Calculated properties

evGW@r²SCAN predicts that HfGeO4 (C2/c) has a calculated widest gap near the Fermi level of 7.104 eV and a calculated gap between filled and empty levels of 7.104 eV.